First-principles data

Compound	System	Functional	Remark	q_Bader(Xe) [e]	Maximum atomic displacement of the glass [Å]	Glass-network distortion energy ΔE_dist [eV]
a-SiBCN containing 8 at.% H (Si28B24N54C8H10 cell)	one Xe atom, lowest-energy interstitial site of one cell, centre 2.68 Å from the nearest pristine host atom, shortest contact with the host Xe···H 2.74 Å, static configuration	r²SCAN+rVV10	the glass is a bond-switching model; bonds of the glass change; counted from a lower form of the glass	0.04	2.33	0.11